Calculated properties

Q: What does r2SCAN + T-matrix give for substitutional niobium on the silicon site in 4H-SiC in P6₃mc (+1 charged defect on a quasi-cubic Si site of the 4H lattice) (remark: not checked against measurements; the defect's scattering is probably a little low; a weak resonance can come from the cell's size)?
A: The phonon-scattering resonance frequency f_res is 4.6 THz.